When Ag5 Sb1 Se5 (C2/m) is calculated with DFT-HSE06, the computed Eg^SOC is 0.00 eV. We ran DFT-HSE06 on Ca1 Ga2 Sb2 (P6_3/mmc) and found that its computed Eg^SOC is 0.00 eV. We ran DFT-r2SCAN on As4 Hf1 Ni3 Pd1 Zr2 (Pm) and found that its computed Eg^SOC is 0.00 eV. We ran DFT-r2SCAN on Mg14 Sn1 Zr1 (Amm2) and found that its computed Eg^SOC is 0.00 eV. We ran DFT-HSE06 on Au1 Ba2 Ga1 N1 (P2_1/m) and found that its computed Eg^SOC is 0.00 eV. We ran DFT-r2SCAN on Fe1 Ga2 Ir3 (P4/mmm) and found that its computed Eg^SOC is 0.00 eV. We ran r²SCAN+rVV10 on La2 Pa1 Rb3 Se6 (C2/m) and found that its computed Eg^SOC is 0.00 eV. When Au3 Ca1 Sn1 (P4/nmm) is calculated with DFT-r2SCAN, the computed Eg^SOC is 0.00 eV.